{"formula": "orthorhombic Cu₂CdSiSe₄", "sg": "No. 31", "xc": "r2SCAN + SOC", "remark": "The undoped crystal's own electrons and holes change the coefficient by 10 μV/K or more up to 10¹⁸ per cm³ at 900 K, and the second set's often at heavier doping and lower temperature too. Those values hang on the gap, and on giving electrons and holes the same relaxation time. r2SCAN usually makes a gap too narrow. HSE06 gives these bands a gap of 1.53 eV", "carrier concentration n = p in the undoped material at 600 K [per cm³]": 9.8e+15, "carrier concentration n = p in the undoped material at 900 K [per cm³]": 2.8e+17}
{"formula": "Ba5SrTe6", "sg": "C2/m", "xc": "r2SCAN + SOC", "carrier concentration n = p in the undoped material at 900 K [per cm³]": 2.1e+15}
{"formula": "tetragonal CsAgCl₃", "sg": "No. 139", "xc": "r2SCAN + SOC", "remark": "The undoped crystal's own electrons and holes change the coefficient by 10 μV/K or more up to 10²¹ per cm³ at 300 K, up to 10²¹ at 600 K and up to 10²¹ at 900 K, and the second set's often at heavier doping and lower temperature too. Those values, of which some even have their sign reversed, hang on the overlap, and on giving electrons and holes the same relaxation time. r2SCAN can close a real gap. HSE06 gives these bands no gap", "carrier concentration n = p in the undoped material at 300 K [per cm³]": 6.5e+20, "carrier concentration n = p in the undoped material at 600 K [per cm³]": 6.8e+20, "carrier concentration n = p in the undoped material at 900 K [per cm³]": 7.4e+20}
{"formula": "tetragonal Ba₃Si₄", "sg": "No. 136", "xc": "r2SCAN + SOC", "remark": "The undoped crystal's own electrons and holes change the coefficient by 10 μV/K or more up to 10¹⁹ per cm³ at 300 K, up to 10²⁰ at 600 K and up to 10²¹ at 900 K, and the second set's often at heavier doping and lower temperature too. Those values, of which some even have their sign reversed, hang on the gap, and on giving electrons and holes the same relaxation time. r2SCAN usually makes a gap too narrow. HSE06 gives these bands a gap of 0.33 eV", "carrier concentration n = p in the undoped material at 300 K [per cm³]": 5.6e+18, "carrier concentration n = p in the undoped material at 600 K [per cm³]": 4.3e+19, "carrier concentration n = p in the undoped material at 900 K [per cm³]": 1.2e+20}
{"formula": "triclinic ZnAl₂Te₃Se", "sg": "No. 1", "xc": "r2SCAN + SOC", "carrier concentration n = p in the undoped material at 900 K [per cm³]": 3.6e+14}
{"formula": "NaCl-type dysprosium phosphide", "xc": "HSE06", "carrier concentration n = p in the undoped material at 300 K [per cm³]": 2.3e+20, "carrier concentration n = p in the undoped material at 600 K [per cm³]": 2.5e+20, "carrier concentration n = p in the undoped material at 900 K [per cm³]": 2.7e+20}
{"formula": "hexagonal YPt₂B", "sg": "No. 180", "xc": "HSE06 + SOC", "carrier concentration n = p in the undoped material at 300 K [per cm³]": 3.7e+20, "carrier concentration n = p in the undoped material at 600 K [per cm³]": 4.5e+20, "carrier concentration n = p in the undoped material at 900 K [per cm³]": 5.6e+20}
{"formula": "vacancy-ordered double perovskite rubidium hexaiodoplatinate", "xc": "HSE06 + SOC", "carrier concentration n = p in the undoped material at 600 K [per cm³]": 1.4e+16, "carrier concentration n = p in the undoped material at 900 K [per cm³]": 5.8e+17}
{"formula": "monoclinic CaCuScSe₃", "sg": "No. 11", "xc": "HSE06 + SOC", "carrier concentration n = p in the undoped material at 600 K [per cm³]": 7.9e+14, "carrier concentration n = p in the undoped material at 900 K [per cm³]": 6.9e+16}
{"formula": "triclinic Ag₅AsSe₄", "sg": "No. 1", "xc": "r2SCAN + SOC", "remark": "The undoped crystal's own electrons and holes change the coefficient by 10 μV/K or more up to 10¹⁸ per cm³ at 900 K, and the second set's often at heavier doping and lower temperature too. Those values hang on the gap, and on giving electrons and holes the same relaxation time. r2SCAN usually makes a gap too narrow. HSE06 gives these bands a gap of 1.52 eV", "carrier concentration n = p in the undoped material at 600 K [per cm³]": 3e+15, "carrier concentration n = p in the undoped material at 900 K [per cm³]": 2.1e+17}
{"formula": "hexagonal Pt₉Cu₃B₅", "sg": "No. 189", "xc": "HSE06 + SOC", "carrier concentration n = p in the undoped material at 300 K [per cm³]": 3.9e+21, "carrier concentration n = p in the undoped material at 600 K [per cm³]": 3.9e+21, "carrier concentration n = p in the undoped material at 900 K [per cm³]": 4e+21}
{"formula": "CdZnTe2", "sg": "Cm", "xc": "r2SCAN + SOC", "carrier concentration n = p in the undoped material at 600 K [per cm³]": 9.7e+13, "carrier concentration n = p in the undoped material at 900 K [per cm³]": 9.6e+15}
{"formula": "rhombohedral AlSiSe", "sg": "No. 166", "xc": "r2SCAN + SOC", "carrier concentration n = p in the undoped material at 900 K [per cm³]": 2e+16}
{"formula": "AgTaTeO6", "sg": "P-31c", "xc": "r2SCAN + SOC", "remark": "The undoped crystal's own electrons and holes change the coefficient by 10 μV/K or more up to 10¹⁹ per cm³ at 900 K, and the second set's often at heavier doping and lower temperature too. Those values, of which some even have their sign reversed, hang on the gap, and on giving electrons and holes the same relaxation time. r2SCAN usually makes a gap too narrow. HSE06 gives these bands a gap of 2.26 eV", "carrier concentration n = p in the undoped material at 600 K [per cm³]": 1.1e+16, "carrier concentration n = p in the undoped material at 900 K [per cm³]": 6.7e+17}
{"formula": "hexagonal CaGa₂", "sg": "No. 194", "xc": "r2SCAN + SOC", "remark": "The undoped crystal's own electrons and holes change the coefficient by 10 μV/K or more up to 10²⁰ per cm³ at 300 K, up to 10²⁰ at 600 K and up to 10²¹ at 900 K, and the second set's often at heavier doping and lower temperature too. Those values, of which some even have their sign reversed, hang on the overlap, and on giving electrons and holes the same relaxation time. r2SCAN can close a real gap. HSE06 gives these bands no gap", "carrier concentration n = p in the undoped material at 300 K [per cm³]": 3.5e+20, "carrier concentration n = p in the undoped material at 600 K [per cm³]": 3.8e+20, "carrier concentration n = p in the undoped material at 900 K [per cm³]": 4.2e+20}
{"formula": "tetragonal barium diuranate (BaU₂O₇)", "sg": "No. 141", "xc": "r2SCAN + SOC", "remark": "The holes are so heavy that they may hop rather than move in bands, which the calculation assumes", "carrier concentration n = p in the undoped material at 900 K [per cm³]": 1.3e+16}